According to DFT-PBEsol, C migration by the interstitial mechanism in BN (F-43m) (path: the lowest for long-range travel, charge 0) (remark: a rival form or path lies close; not checked against measurements) has a pressure derivative of the migration barrier, dE_m/dP of -0.2 Å3, a biaxial strain sensitivity of the activation energy for migration, (001) plane, tension positive, signed minimum over orientations of -108 meV/%, a strain derivative of the migration barrier for biaxial strain in the (001) plane (tensile positive), maximum over orientations of 182 meV/%, a minimum strain derivative of the migration barrier over orientations, uniaxial stress along [110] (tensile strain positive) of -159 meV/% and an upper limit over orientations of the slope of hopping barrier versus tensile strain, uniaxial loading along [110] of 112 meV/%.
At the DD-r²SCAN level, vacancy-assisted diffusion of substitutional nitrogen on oxygen sites in corundum (Al₂O₃) (path: the lowest for long-range travel, charge -1) (remark: a rival form or path lies close; not checked against measurements) shows a pressure derivative of the migration barrier, dE_m/dP of 4.9 Å3, a ∂E_m/∂ε_biax in the (001) plane, tensile strain positive of -195 meV/%, a minimum strain derivative of the migration barrier over orientations, uniaxial stress along [100] (tensile strain positive) of -89 meV/% and an upper limit over orientations of the slope of hopping barrier versus tensile strain, uniaxial loading along [100] of -54 meV/%.
According to hybrid DFT (HSE06), interstitial antimony (Sbᵢ) diffusion in zinc-blende Si₀.₅Ge₀.₅ (F4̄3m, cubic) (an ordered alloy, path: the lowest for long-range travel within one plane, charge -1) (remark: a rival form or path lies close; not checked against measurements) has a pressure derivative of the migration barrier, dE_m/dP of 2.7 Å3, a biaxial strain sensitivity of the activation energy for migration, (001) plane, tension positive, signed minimum over orientations of -128 meV/%, a strain derivative of the migration barrier for biaxial strain in the (001) plane (tensile positive), maximum over orientations of 92 meV/%, a minimum strain derivative of the migration barrier over orientations, uniaxial stress along [110] (tensile strain positive) of -96 meV/% and an upper limit over orientations of the slope of hopping barrier versus tensile strain, uniaxial loading along [110] of 57 meV/%.
According to DFT-PBEsol, vacancy-assisted diffusion of substitutional chromium on rhodium sites in Rh (path: the lowest for long-range travel) (remark: this method missed its lab check) has a pressure derivative of the migration barrier, dE_m/dP of 2.4 Å3, a biaxial strain sensitivity of the activation energy for migration, (111) plane, tension positive, signed minimum over orientations of -91 meV/%, a strain derivative of the migration barrier for biaxial strain in the (111) plane (tensile positive), maximum over orientations of -31 meV/%, a minimum strain derivative of the migration barrier over orientations, uniaxial stress along [100] (tensile strain positive) of -100 meV/% and an upper limit over orientations of the slope of hopping barrier versus tensile strain, uniaxial loading along [100] of 25 meV/%.
According to DFT (r2SCAN), interstitial oxygen (Oᵢ) diffusion in C54 TiSi₂ (path: the lowest for long-range travel along one line) (remark: a rival form or path lies close; not checked against measurements) has a pressure derivative of the migration barrier, dE_m/dP of 2.3 Å3, a ∂E_m/∂ε_biax in the (001) plane, tensile strain positive of -123 meV/% and a strain derivative of the migration barrier for uniaxial stress along [100] (tensile strain positive) of -22 meV/%.
According to RPBE, vacancy-assisted diffusion of substitutional tungsten on tantalum sites in Ta (Im3̄m, cubic) (path: the lowest for long-range travel) (remark: the same calculation in PBEsol missed its lab check) has a pressure derivative of the migration barrier, dE_m/dP of 1.0 Å3, a biaxial strain sensitivity of the activation energy for migration, (110) plane, tension positive, signed minimum over orientations of -19 meV/%, a strain derivative of the migration barrier for biaxial strain in the (110) plane (tensile positive), maximum over orientations of -4 meV/% and a strain derivative of the migration barrier for uniaxial stress along [100] (tensile strain positive) of -3 meV/%.
According to DFT-PBEsol, Ta migration by the interstitial mechanism in wurtzite GaN (P63mc) (path: the lowest for long-range travel within one plane, charge +2) (remark: a rival form or path lies close; not checked against measurements) has a pressure derivative of the migration barrier, dE_m/dP of 1.8 Å3.
According to DFT-PBEsol, interstitial boron (Bᵢ) diffusion in Ge (path: the lowest for long-range travel, charge +1) (remark: a rival form or path lies close; the same calculation in r2SCAN missed its lab check) has a pressure derivative of the migration barrier, dE_m/dP of 1.3 Å3, a ∂E_m/∂ε_biax in the (001) plane, tensile strain positive of -6 meV/%, a minimum strain derivative of the migration barrier over orientations, uniaxial stress along [110] (tensile strain positive) of -24 meV/% and an upper limit over orientations of the slope of hopping barrier versus tensile strain, uniaxial loading along [110] of 18 meV/%.
According to DFT (r2SCAN), interstitial indium (Inᵢ) diffusion in rutile SnO₂ (P4₂/mnm, tetragonal) (path: the lowest for long-range travel along one line, charge +3) (remark: a rival form or path lies close; not checked against measurements) has a pressure derivative of the migration barrier, dE_m/dP of 0.3 Å3, a ∂E_m/∂ε_biax in the (001) plane, tensile strain positive of -19 meV/% and a strain derivative of the migration barrier for uniaxial stress along [100] (tensile strain positive) of -4 meV/%.
At the DFT (r2SCAN) level, Ta migration by the interstitial mechanism in 4H-SiC (P63mc) (path: the lowest for long-range travel within one plane, charge 0) (remark: a rival form or path lies close; not checked against measurements) shows a pressure derivative of the migration barrier, dE_m/dP of 3.8 Å3.
At the DFT (r2SCAN) level, vacancy-assisted diffusion of substitutional hafnium on zirconium sites in monoclinic ZrO₂ (P2₁/c, monoclinic) (path: the lowest for long-range travel along one line, charge -4) (remark: a rival form or path lies close; not checked against measurements) shows a pressure derivative of the migration barrier, dE_m/dP of -4.8 Å3, a ∂E_m/∂ε_biax in the (001) plane, tensile strain positive of -4 meV/% and a strain derivative of the migration barrier for uniaxial stress along [100] (tensile strain positive) of 14 meV/%.
At the hybrid DFT (HSE06) level, interstitial carbon (Cᵢ) diffusion in A-type La₂O₃ (path: the lowest for long-range travel within one plane, charge -2) (remark: a rival form or path lies close; not checked against measurements) shows a pressure derivative of the migration barrier, dE_m/dP of 5.1 Å3, a ∂E_m/∂ε_biax in the (001) plane, tensile strain positive of 132 meV/%, a minimum strain derivative of the migration barrier over orientations, uniaxial stress along [100] (tensile strain positive) of -51 meV/% and an upper limit over orientations of the slope of hopping barrier versus tensile strain, uniaxial loading along [100] of 59 meV/%.
At the hybrid DFT (HSE06) level, interstitial boron (Bᵢ) diffusion in ordered Hf₀.₅Zr₀.₅O₂ (Pc, monoclinic) (an ordered alloy, path: the lowest for long-range travel along one line, charge -1) (remark: a rival form or path lies close; not checked against measurements) shows a pressure derivative of the migration barrier, dE_m/dP of 2.7 Å3, a ∂E_m/∂ε_biax in the (001) plane, tensile strain positive of 24 meV/% and a strain derivative of the migration barrier for uniaxial stress along [100] (tensile strain positive) of 52 meV/%.
At the DFT-PBEsol level, vacancy-assisted diffusion of substitutional rhenium on titanium sites in α-Ti (path: the lowest for long-range travel within one plane) (remark: a rival form or path lies close; this method missed its lab check) shows a pressure derivative of the migration barrier, dE_m/dP of -0.7 Å3, a ∂E_m/∂ε_biax in the (001) plane, tensile strain positive of 4 meV/%, a minimum strain derivative of the migration barrier over orientations, uniaxial stress along [100] (tensile strain positive) of -37 meV/% and an upper limit over orientations of the slope of hopping barrier versus tensile strain, uniaxial loading along [100] of 65 meV/%.
According to DFT (r2SCAN), Ga migration by the interstitial mechanism in MgO (Fm-3m) (path: the lowest for long-range travel, charge +3) (remark: a rival form or path lies close; not checked against measurements) has a pressure derivative of the migration barrier, dE_m/dP of 0.7 Å3, a biaxial strain sensitivity of the activation energy for migration, (001) plane, tension positive, signed minimum over orientations of -321 meV/%, a strain derivative of the migration barrier for biaxial strain in the (001) plane (tensile positive), maximum over orientations of 146 meV/%, a minimum strain derivative of the migration barrier over orientations, uniaxial stress along [110] (tensile strain positive) of -160 meV/% and an upper limit over orientations of the slope of hopping barrier versus tensile strain, uniaxial loading along [110] of 69 meV/%.
According to DFT-PBEsol, interstitial tin (Snᵢ) diffusion in InP (path: the lowest for long-range travel, charge +2) (remark: a rival form or path lies close; the same calculation in r2SCAN missed its lab check) has a pressure derivative of the migration barrier, dE_m/dP of -2.7 Å3, a biaxial strain sensitivity of the activation energy for migration, (001) plane, tension positive, signed minimum over orientations of -30 meV/%, a strain derivative of the migration barrier for biaxial strain in the (001) plane (tensile positive), maximum over orientations of 50 meV/%, a minimum strain derivative of the migration barrier over orientations, uniaxial stress along [110] (tensile strain positive) of -62 meV/% and an upper limit over orientations of the slope of hopping barrier versus tensile strain, uniaxial loading along [110] of 65 meV/%.
At the hybrid DFT (HSE06) level, F migration by the interstitial mechanism in α-quartz SiO2 (P3221) (path: the lowest for long-range travel along one line, charge -1) (remark: a rival form or path lies close; not checked against measurements) shows a pressure derivative of the migration barrier, dE_m/dP of -10.5 Å3, a ∂E_m/∂ε_biax in the (001) plane, tensile strain positive of 67 meV/%, a minimum strain derivative of the migration barrier over orientations, uniaxial stress along [100] (tensile strain positive) of 27 meV/% and an upper limit over orientations of the slope of hopping barrier versus tensile strain, uniaxial loading along [100] of 35 meV/%.
At the DFT-PBEsol level, Be migration by the interstitial mechanism in CuAu-I ordered InGaAs2 (P-4m2) (an ordered alloy, path: the lowest for long-range travel within one plane, charge +2) (remark: a rival form or path lies close; not checked against measurements) shows a pressure derivative of the migration barrier, dE_m/dP of -0.1 Å3, a ∂E_m/∂ε_biax in the (001) plane, tensile strain positive of -1 meV/%, a smallest (signed) strain coefficient of the migration barrier over all orientations, uniaxial tension along tetragonal [100] of -12 meV/% and a maximum strain derivative of the migration barrier over orientations, for tensile strain under uniaxial stress along [100] of the tetragonal cell of 11 meV/%.
According to DFT-PBEsol, Cu migration by the interstitial mechanism in diamond cubic Si (Fd-3m) (path: the lowest for long-range travel, charge +1) (remark: the same calculation in r2SCAN missed its lab check) has a pressure derivative of the migration barrier, dE_m/dP of 3.8 Å3, a ∂E_m/∂ε_biax in the (001) plane, tensile strain positive of -27 meV/% and a strain derivative of the migration barrier for uniaxial stress along [110] (tensile strain positive) of -12 meV/%.
At the hybrid DFT (HSE06) level, vacancy-assisted diffusion of substitutional silicon on hafnium sites in ferroelectric orthorhombic HfO₂ (path: the lowest for long-range travel along one line, charge -4) (remark: a rival form or path lies close; not checked against measurements) shows a pressure derivative of the migration barrier, dE_m/dP of -7.2 Å3, a ∂E_m/∂ε_biax in the (001) plane, tensile strain positive of 200 meV/% and a strain derivative of the migration barrier for uniaxial stress along [100] (tensile strain positive) of 7 meV/%.
At the hybrid DFT (HSE06) level, Cl migration by the vacancy mechanism in cubic Sc2O3 (Ia-3) (path: the lowest for long-range travel, on O's site, paired with a vacancy of O, charge +3) (remark: a rival form or path lies close; not checked against measurements) shows a pressure derivative of the migration barrier, dE_m/dP of 3.9 Å3, a biaxial strain sensitivity of the activation energy for migration, (001) plane, tension positive, signed minimum over orientations of -184 meV/%, a strain derivative of the migration barrier for biaxial strain in the (001) plane (tensile positive), maximum over orientations of 35 meV/%, a minimum strain derivative of the migration barrier over orientations, uniaxial stress along [110] (tensile strain positive) of -179 meV/% and an upper limit over orientations of the slope of hopping barrier versus tensile strain, uniaxial loading along [110] of 39 meV/%.
According to RPBE, interstitial nitrogen (Nᵢ) diffusion in MnP-type NiSi (path: the lowest for long-range travel along one line) (remark: a rival form or path lies close; not checked against measurements) has a pressure derivative of the migration barrier, dE_m/dP of 2.3 Å3, a ∂E_m/∂ε_biax in the (001) plane, tensile strain positive of 30 meV/% and a strain derivative of the migration barrier for uniaxial stress along [100] (tensile strain positive) of -90 meV/%.
According to DFT (r2SCAN), vacancy-assisted diffusion of substitutional silicon on titanium sites in anatase TiO₂ (I4₁/amd, tetragonal) (path: the lowest for long-range travel along one line, charge -4) (remark: a rival form or path lies close; not checked against measurements) has a pressure derivative of the migration barrier, dE_m/dP of 3.2 Å3, a ∂E_m/∂ε_biax in the (001) plane, tensile strain positive of 187 meV/%, a minimum strain derivative of the migration barrier over orientations, uniaxial stress along [100] (tensile strain positive) of 62 meV/% and an upper limit over orientations of the slope of hopping barrier versus tensile strain, uniaxial loading along [100] of 90 meV/%.
According to hybrid DFT (HSE06), vacancy-assisted diffusion of substitutional nitrogen on oxygen sites in monoclinic Ga₂O₃ (path: the lowest for long-range travel along one line, charge +1) (remark: a rival form or path lies close; not checked against measurements) has a pressure derivative of the migration barrier, dE_m/dP of 0.2 Å3, a ∂E_m/∂ε_biax in the (001) plane, tensile strain positive of 8 meV/% and a strain derivative of the migration barrier for uniaxial stress along [100] (tensile strain positive) of -53 meV/%.